Computed values

crystal  space group  functional  result
Cl3 Hf1 Ne1  P6_3/mmc  r2SCAN+rVV10  enthalpy of formation -1.62 eV per atom
Ga1 Os3 U2  P6_3/mmc  r²SCAN  majority-minus-minority spin polarisation of the current -10 %; lowest plasma frequency ωp along any direction 2.44 eV; largest principal plasma frequency 3.38 eV; ρ0λ 16.0 10⁻¹⁶ Ω m²; ρ × λ (best axis) 11.1 10⁻¹⁶ Ω m²; resistivity–mean free path product along the least favorable axis 20.5 10⁻¹⁶ Ω m²
Ba1 Pb3 Pd1  I4mm  r²SCAN  ρ 9.57 g/cm3; ΔE vs. competing phases -40 meV/atom; cohesive energy 3.48 eV per atom; electronic density of states at the Fermi level N(EF) 0.36 per eV per atom
Bi4 I2 Li1 Sr3  I4/mmm  rev-vdW-DF2  ρ 6.83 g/cm3; electronic density of states at the Fermi level N(EF) 0.273 per eV per atom
CdPoF6  R-3  r²SCAN  calculated smallest direct band-gap energy Eg,dir 5.14 eV
RhCd2  P4/mmm  the learned potential PET-MAD  MLIP energy of the lowest competing structure found relative to the crystal (both relaxed with the same MLIP) 33 meV/atom
S8 Ti2 W1  Pm  r2SCAN+rVV10  ρ 4.24 g/cm3; ΔE vs. competing phases 29 meV/atom; cohesive energy 4.96 eV per atom
Cs2AgBiCl6  P-3m1  r2SCAN+rVV10  enthalpy of formation -1.63 eV per atom